Calculated properties

HSE06+SOC run on Sn8Ba3Li4 (space group C2/m, #12), free holes finished: Seebeck coefficient S at T = 600 K and doping concentration 1e+18 cm⁻³ = -53 μV/K, Seebeck coefficient S at T = 600 K and doping concentration 1e+19 cm⁻³ = -53 μV/K, Seebeck coefficient S at T = 600 K and doping concentration 1e+20 cm⁻³ = -49 μV/K, Seebeck coefficient S at T = 600 K and doping concentration 1e+21 cm⁻³ = 48 μV/K
r2SCAN+SOC run on SmN (space group Fm-3m), holes (remark: The undoped crystal's own electrons and holes change the coefficient by 10 μV/K or more up to 10¹⁹ per cm³ at 300 K, up to 10²⁰ at 600 K and up to 10²⁰ at 900 K, and the second set's often at heavier doping and lower temperature too. Those values, of which some even have their sign reversed, hang on the gap, and on giving electrons and holes the same relaxation time. r2SCAN usually makes a gap too narrow. In the DFT code and without spin-orbit coupling, HSE06 gives these bands a gap of 0.65 eV) finished: Seebeck coefficient S at T = 600 K and doping concentration 1e+18 cm⁻³ = -90 μV/K, Seebeck coefficient S at T = 600 K and doping concentration 1e+19 cm⁻³ = 32 μV/K, Seebeck coefficient S at T = 600 K and doping concentration 1e+20 cm⁻³ = 253 μV/K, Seebeck coefficient S at T = 600 K and doping concentration 1e+21 cm⁻³ = 131 μV/K
r2SCAN+SOC run on MgCu2O4 (space group I41/a, #88), n-type carriers (remark: The undoped crystal's own electrons and holes change the coefficient by 10 μV/K or more up to 10¹⁹ per cm³ at 900 K, and the second set's often at heavier doping and lower temperature too. Those values hang on the gap, and on giving electrons and holes the same relaxation time. r2SCAN usually makes a gap too narrow) finished: Seebeck coefficient S at T = 600 K and doping concentration 1e+18 cm⁻³ = -669 μV/K, Seebeck coefficient S at T = 600 K and doping concentration 1e+19 cm⁻³ = -477 μV/K, Seebeck coefficient S at T = 600 K and doping concentration 1e+20 cm⁻³ = -281 μV/K, Seebeck coefficient S at T = 600 K and doping concentration 1e+21 cm⁻³ = -108 μV/K
r2SCAN+SOC run on In2Mg3Se6 (space group R3, #146), n-type carriers finished: Seebeck coefficient S at T = 600 K and doping concentration 1e+18 cm⁻³ = -385 μV/K, Seebeck coefficient S at T = 600 K and doping concentration 1e+19 cm⁻³ = -198 μV/K, Seebeck coefficient S at T = 600 K and doping concentration 1e+20 cm⁻³ = -66 μV/K
r2SCAN+SOC run on Pt2CuS4 (space group P2/m, #10), n-type carriers (remark: The undoped crystal's own electrons and holes change the coefficient by 10 μV/K or more up to 10¹⁹ per cm³ at 600 K and up to 10²⁰ at 900 K, and the second set's often at heavier doping and lower temperature too. Those values hang on the gap, and on giving electrons and holes the same relaxation time. r2SCAN usually makes a gap too narrow. HSE06 gives these bands a gap of 0.98 eV) finished: Seebeck coefficient S at T = 600 K and doping concentration 1e+18 cm⁻³ = -204 μV/K, Seebeck coefficient S at T = 600 K and doping concentration 1e+19 cm⁻³ = -369 μV/K, Seebeck coefficient S at T = 600 K and doping concentration 1e+20 cm⁻³ = -232 μV/K, Seebeck coefficient S at T = 600 K and doping concentration 1e+21 cm⁻³ = -101 μV/K
HSE06+SOC run on monoclinic zinc tungstate, n-type carriers finished: Seebeck coefficient S at T = 600 K and doping concentration 1e+18 cm⁻³ = -647 μV/K, Seebeck coefficient S at T = 600 K and doping concentration 1e+19 cm⁻³ = -449 μV/K, Seebeck coefficient S at T = 600 K and doping concentration 1e+20 cm⁻³ = -257 μV/K, Seebeck coefficient S at T = 600 K and doping concentration 1e+21 cm⁻³ = -104 μV/K
HSE06+SOC run on alpha-arsenic triselenide, free holes finished: Seebeck coefficient S at T = 600 K and doping concentration 1e+18 cm⁻³ = 643 μV/K, Seebeck coefficient S at T = 600 K and doping concentration 1e+19 cm⁻³ = 445 μV/K, Seebeck coefficient S at T = 600 K and doping concentration 1e+20 cm⁻³ = 250 μV/K, Seebeck coefficient S at T = 600 K and doping concentration 1e+21 cm⁻³ = 86 μV/K
r2SCAN+SOC run on strontium chromate (SrCrO4) (space group I41/a, #88), free holes finished: Seebeck coefficient S at T = 600 K and doping concentration 1e+18 cm⁻³ = 820 μV/K, Seebeck coefficient S at T = 600 K and doping concentration 1e+19 cm⁻³ = 622 μV/K, Seebeck coefficient S at T = 600 K and doping concentration 1e+20 cm⁻³ = 424 μV/K, Seebeck coefficient S at T = 600 K and doping concentration 1e+21 cm⁻³ = 229 μV/K
r2SCAN+SOC run on Hg4Se3S (space group Pmn21, #31), free holes (remark: The undoped crystal's own electrons and holes change the coefficient by 10 μV/K or more up to 10¹⁹ per cm³ at 300 K, up to 10²⁰ at 600 K and up to 10²⁰ at 900 K, and the second set's often at heavier doping and lower temperature too. Those values, of which some even have their sign reversed, hang on the gap, and on giving electrons and holes the same relaxation time. r2SCAN usually makes a gap too narrow. HSE06 gives these bands a gap of 0.01 eV) finished: Seebeck coefficient S at T = 600 K and doping concentration 1e+18 cm⁻³ = -67 μV/K, Seebeck coefficient S at T = 600 K and doping concentration 1e+19 cm⁻³ = -27 μV/K, Seebeck coefficient S at T = 600 K and doping concentration 1e+20 cm⁻³ = 180 μV/K, Seebeck coefficient S at T = 600 K and doping concentration 1e+21 cm⁻³ = 88 μV/K
r2SCAN+SOC run on Ba3Sb2P (space group P-62m, #189), free holes (remark: The undoped crystal's own electrons and holes change the coefficient by 10 μV/K or more up to 10¹⁹ per cm³ at 600 K and up to 10²⁰ at 900 K, and the second set's often at heavier doping and lower temperature too. Those values, of which some even have their sign reversed, hang on the gap, and on giving electrons and holes the same relaxation time. r2SCAN usually makes a gap too narrow. HSE06 gives these bands a gap of 0.62 eV) finished: Seebeck coefficient S at T = 600 K and doping concentration 1e+18 cm⁻³ = -148 μV/K, Seebeck coefficient S at T = 600 K and doping concentration 1e+19 cm⁻³ = 302 μV/K, Seebeck coefficient S at T = 600 K and doping concentration 1e+20 cm⁻³ = 165 μV/K, Seebeck coefficient S at T = 600 K and doping concentration 1e+21 cm⁻³ = 49 μV/K
r2SCAN+SOC run on Mg3ZnO4 (space group P4/mmm), electrons finished: Seebeck coefficient S at T = 600 K and doping concentration 1e+18 cm⁻³ = -449 μV/K, Seebeck coefficient S at T = 600 K and doping concentration 1e+19 cm⁻³ = -255 μV/K, Seebeck coefficient S at T = 600 K and doping concentration 1e+20 cm⁻³ = -95 μV/K
HSE06+SOC run on NaReO4 (space group I41/a), electrons finished: Seebeck coefficient S at T = 600 K and doping concentration 1e+18 cm⁻³ = -720 μV/K, Seebeck coefficient S at T = 600 K and doping concentration 1e+19 cm⁻³ = -522 μV/K, Seebeck coefficient S at T = 600 K and doping concentration 1e+20 cm⁻³ = -325 μV/K, Seebeck coefficient S at T = 600 K and doping concentration 1e+21 cm⁻³ = -138 μV/K
HSE06+SOC run on Na2BaMgP2O8 (space group P-3, #147), free holes finished: Seebeck coefficient S at T = 600 K and doping concentration 1e+18 cm⁻³ = 836 μV/K, Seebeck coefficient S at T = 600 K and doping concentration 1e+19 cm⁻³ = 638 μV/K, Seebeck coefficient S at T = 600 K and doping concentration 1e+20 cm⁻³ = 439 μV/K, Seebeck coefficient S at T = 600 K and doping concentration 1e+21 cm⁻³ = 241 μV/K
r2SCAN+SOC run on Al3O7P (space group R3m, #160), free holes finished: Seebeck coefficient S at T = 600 K and doping concentration 1e+18 cm⁻³ = 816 μV/K, Seebeck coefficient S at T = 600 K and doping concentration 1e+19 cm⁻³ = 618 μV/K, Seebeck coefficient S at T = 600 K and doping concentration 1e+20 cm⁻³ = 420 μV/K, Seebeck coefficient S at T = 600 K and doping concentration 1e+21 cm⁻³ = 226 μV/K
HSE06+SOC run on Bi3AgS5 (space group C2/m, #12), n-type carriers finished: Seebeck coefficient S at T = 600 K and doping concentration 1e+18 cm⁻³ = -507 μV/K, Seebeck coefficient S at T = 600 K and doping concentration 1e+19 cm⁻³ = -320 μV/K, Seebeck coefficient S at T = 600 K and doping concentration 1e+20 cm⁻³ = -135 μV/K, Seebeck coefficient S at T = 600 K and doping concentration 1e+21 cm⁻³ = -26 μV/K
r2SCAN+SOC run on Sb2O6S (space group P21212, #18), n-type carriers finished: Seebeck coefficient S at T = 600 K and doping concentration 1e+18 cm⁻³ = -711 μV/K, Seebeck coefficient S at T = 600 K and doping concentration 1e+19 cm⁻³ = -513 μV/K, Seebeck coefficient S at T = 600 K and doping concentration 1e+20 cm⁻³ = -319 μV/K, Seebeck coefficient S at T = 600 K and doping concentration 1e+21 cm⁻³ = -148 μV/K
r2SCAN+SOC run on rubidium tetracyanoplatinate (Rb2Pt(CN)4) (space group Imma, #74), n-type carriers finished: Seebeck coefficient S at T = 600 K and doping concentration 1e+18 cm⁻³ = -600 μV/K, Seebeck coefficient S at T = 600 K and doping concentration 1e+19 cm⁻³ = -403 μV/K, Seebeck coefficient S at T = 600 K and doping concentration 1e+20 cm⁻³ = -218 μV/K, Seebeck coefficient S at T = 600 K and doping concentration 1e+21 cm⁻³ = -55 μV/K
HSE06+SOC run on wurtzite zinc telluride, n-type carriers finished: Seebeck coefficient S at T = 600 K and doping concentration 1e+18 cm⁻³ = -372 μV/K, Seebeck coefficient S at T = 600 K and doping concentration 1e+19 cm⁻³ = -211 μV/K, Seebeck coefficient S at T = 600 K and doping concentration 1e+20 cm⁻³ = -138 μV/K
r2SCAN+SOC run on LiMgN2H18B3 (space group P63/m, #176), free holes finished: Seebeck coefficient S at T = 600 K and doping concentration 1e+18 cm⁻³ = 794 μV/K, Seebeck coefficient S at T = 600 K and doping concentration 1e+19 cm⁻³ = 596 μV/K, Seebeck coefficient S at T = 600 K and doping concentration 1e+20 cm⁻³ = 399 μV/K, Seebeck coefficient S at T = 600 K and doping concentration 1e+21 cm⁻³ = 210 μV/K
r2SCAN+SOC run on Hf2TiNi4Sb4 (space group I-42m), electrons (remark: The undoped crystal's own electrons and holes change the coefficient by 10 μV/K or more up to 10¹⁸ per cm³ at 600 K and up to 10¹⁹ at 900 K, and the second set's often at heavier doping and lower temperature too. Those values hang on the gap, and on giving electrons and holes the same relaxation time. HSE06 gives these bands a gap of 0.73 eV) finished: Seebeck coefficient S at T = 600 K and doping concentration 1e+18 cm⁻³ = -516 μV/K, Seebeck coefficient S at T = 600 K and doping concentration 1e+19 cm⁻³ = -492 μV/K, Seebeck coefficient S at T = 600 K and doping concentration 1e+20 cm⁻³ = -300 μV/K, Seebeck coefficient S at T = 600 K and doping concentration 1e+21 cm⁻³ = -131 μV/K
r2SCAN+SOC run on Bi2ZnPdO6 (space group R3), holes (remark: The undoped crystal's own electrons and holes change the coefficient by 10 μV/K or more up to 10¹⁸ per cm³ at 600 K and up to 10¹⁹ at 900 K, and the second set's often at heavier doping and lower temperature too. Those values, of which some even have their sign reversed, hang on the gap, and on giving electrons and holes the same relaxation time. r2SCAN usually makes a gap too narrow. HSE06 gives these bands a gap of 1.74 eV) finished: Seebeck coefficient S at T = 600 K and doping concentration 1e+18 cm⁻³ = 771 μV/K, Seebeck coefficient S at T = 600 K and doping concentration 1e+19 cm⁻³ = 608 μV/K, Seebeck coefficient S at T = 600 K and doping concentration 1e+20 cm⁻³ = 411 μV/K, Seebeck coefficient S at T = 600 K and doping concentration 1e+21 cm⁻³ = 216 μV/K
r2SCAN+SOC run on AgScSe2O8 (space group C2/m, #12), free holes (remark: The holes are so heavy that they may hop rather than move in bands, which the calculation assumes) finished: Seebeck coefficient S at T = 600 K and doping concentration 1e+18 cm⁻³ = 782 μV/K, Seebeck coefficient S at T = 600 K and doping concentration 1e+19 cm⁻³ = 583 μV/K, Seebeck coefficient S at T = 600 K and doping concentration 1e+20 cm⁻³ = 385 μV/K, Seebeck coefficient S at T = 600 K and doping concentration 1e+21 cm⁻³ = 185 μV/K
r2SCAN+SOC run on Cu2ZrTeSe2 (space group C2/m), electrons (remark: The undoped crystal's own electrons and holes change the coefficient by 10 μV/K or more up to 10¹⁸ per cm³ at 300 K, up to 10¹⁹ at 600 K and up to 10²⁰ at 900 K, and the second set's often at heavier doping and lower temperature too. Those values, of which some even have their sign reversed, hang on the gap, and on giving electrons and holes the same relaxation time. r2SCAN usually makes a gap too narrow. HSE06 gives these bands a gap of 0.57 eV) finished: Seebeck coefficient S at T = 600 K and doping concentration 1e+18 cm⁻³ = 92 μV/K, Seebeck coefficient S at T = 600 K and doping concentration 1e+19 cm⁻³ = -83 μV/K, Seebeck coefficient S at T = 600 K and doping concentration 1e+20 cm⁻³ = -191 μV/K, Seebeck coefficient S at T = 600 K and doping concentration 1e+21 cm⁻³ = -36 μV/K
HSE06+SOC run on La2Al4O9 (space group Pbam), holes (remark: The holes are so heavy that they may hop rather than move in bands, which the calculation assumes) finished: Seebeck coefficient S at T = 600 K and doping concentration 1e+18 cm⁻³ = 816 μV/K, Seebeck coefficient S at T = 600 K and doping concentration 1e+19 cm⁻³ = 618 μV/K, Seebeck coefficient S at T = 600 K and doping concentration 1e+20 cm⁻³ = 420 μV/K, Seebeck coefficient S at T = 600 K and doping concentration 1e+21 cm⁻³ = 221 μV/K
r2SCAN+SOC run on NiY6Br10 (space group P-1, #2), n-type carriers (remark: The undoped crystal's own electrons and holes change the coefficient by 10 μV/K or more up to 10¹⁸ per cm³ at 600 K and up to 10¹⁹ at 900 K, and the second set's often at heavier doping and lower temperature too. Those values hang on the gap, and on giving electrons and holes the same relaxation time. r2SCAN usually makes a gap too narrow. HSE06 gives these bands a gap of 0.86 eV) finished: Seebeck coefficient S at T = 600 K and doping concentration 1e+18 cm⁻³ = -471 μV/K, Seebeck coefficient S at T = 600 K and doping concentration 1e+19 cm⁻³ = -454 μV/K, Seebeck coefficient S at T = 600 K and doping concentration 1e+20 cm⁻³ = -266 μV/K, Seebeck coefficient S at T = 600 K and doping concentration 1e+21 cm⁻³ = -92 μV/K
r2SCAN+SOC run on Cs3BAs2 (space group C2/c), electrons finished: Seebeck coefficient S at T = 600 K and doping concentration 1e+18 cm⁻³ = -623 μV/K, Seebeck coefficient S at T = 600 K and doping concentration 1e+19 cm⁻³ = -426 μV/K, Seebeck coefficient S at T = 600 K and doping concentration 1e+20 cm⁻³ = -236 μV/K, Seebeck coefficient S at T = 600 K and doping concentration 1e+21 cm⁻³ = -74 μV/K
HSE06+SOC run on Ag4SrSb2 (space group R-3m, #166), n-type carriers finished: Seebeck coefficient S at T = 600 K and doping concentration 1e+18 cm⁻³ = -27 μV/K, Seebeck coefficient S at T = 600 K and doping concentration 1e+19 cm⁻³ = -27 μV/K, Seebeck coefficient S at T = 600 K and doping concentration 1e+20 cm⁻³ = -29 μV/K, Seebeck coefficient S at T = 600 K and doping concentration 1e+21 cm⁻³ = -32 μV/K
r2SCAN+SOC run on rock-salt strontium oxide (space group Fm-3m, #225), n-type carriers finished: Seebeck coefficient S at T = 600 K and doping concentration 1e+18 cm⁻³ = -607 μV/K, Seebeck coefficient S at T = 600 K and doping concentration 1e+19 cm⁻³ = -409 μV/K, Seebeck coefficient S at T = 600 K and doping concentration 1e+20 cm⁻³ = -218 μV/K, Seebeck coefficient S at T = 600 K and doping concentration 1e+21 cm⁻³ = -71 μV/K
HSE06+SOC run on HfMg2O4 (space group C2/m, #12), free holes finished: Seebeck coefficient S at T = 600 K and doping concentration 1e+18 cm⁻³ = 680 μV/K, Seebeck coefficient S at T = 600 K and doping concentration 1e+19 cm⁻³ = 482 μV/K, Seebeck coefficient S at T = 600 K and doping concentration 1e+20 cm⁻³ = 293 μV/K, Seebeck coefficient S at T = 600 K and doping concentration 1e+21 cm⁻³ = 155 μV/K
r2SCAN+SOC run on CuBa2O2Br (space group R-3m, #166), free holes (remark: The holes are so heavy that they may hop rather than move in bands, which the calculation assumes) finished: Seebeck coefficient S at T = 600 K and doping concentration 1e+18 cm⁻³ = 863 μV/K, Seebeck coefficient S at T = 600 K and doping concentration 1e+19 cm⁻³ = 665 μV/K, Seebeck coefficient S at T = 600 K and doping concentration 1e+20 cm⁻³ = 466 μV/K, Seebeck coefficient S at T = 600 K and doping concentration 1e+21 cm⁻³ = 266 μV/K
HSE06+SOC run on Ag3LaS3 (space group R-3, #148), n-type carriers finished: Seebeck coefficient S at T = 600 K and doping concentration 1e+18 cm⁻³ = -419 μV/K, Seebeck coefficient S at T = 600 K and doping concentration 1e+19 cm⁻³ = -228 μV/K, Seebeck coefficient S at T = 600 K and doping concentration 1e+20 cm⁻³ = -80 μV/K
HSE06+SOC run on Lu2O3 (space group R-3c), electrons finished: Seebeck coefficient S at T = 600 K and doping concentration 1e+18 cm⁻³ = -465 μV/K, Seebeck coefficient S at T = 600 K and doping concentration 1e+19 cm⁻³ = -271 μV/K, Seebeck coefficient S at T = 600 K and doping concentration 1e+20 cm⁻³ = -105 μV/K